| Compound | Space group | Functional | Bulk modulus K [GPa] |
|---|---|---|---|
| Zr3Al2Si | Pnma, orthorhombic | r2SCAN meta-GGA | 123 |
| InSbSe3 | R-3, rhombohedral | r2SCAN+rVV10 | 58 |
| Ti3TaNi12 | P-6m2, hexagonal | r2SCAN meta-GGA | 221 |
| In4SnS8 | R3m | r2SCAN+rVV10 | 59 |
| MgAl2GeO6 | R-3, rhombohedral | r2SCAN meta-GGA | 219 |
| Be2SnSiP4 | I-4, tetragonal | r2SCAN+rVV10 | 90 |
| BeCO3 (beryllium carbonate) | R-3c, rhombohedral | r2SCAN meta-GGA | 169 |
| Ta6Au3N2 | P-31m, trigonal | r2SCAN meta-GGA | 215 |
| K4PbF6 | R-3c, rhombohedral | r2SCAN+rVV10 | 30 |
| rhombohedral BiAlO3 | R3c, rhombohedral | r2SCAN+rVV10 | 144 |
| Li8PbBi2ZnO12 | P2, monoclinic | r2SCAN meta-GGA | 96 |
| Sc2C (discandium carbide) | Fd-3m, cubic | r2SCAN meta-GGA | 89 |